Computed values

[r²SCAN] tetragonal GeInSbSe₄ (I-4m2, no. 119) (remark: doubtful: it includes the strain energy of another functional's geometry): enthalpy of formation = -0.26 eV/atom
[GGA-PBE] tetragonal O₆SnSr₂Zr (P4/mbm, no. 127): cell volume per atom = 14.0 Å³ per atom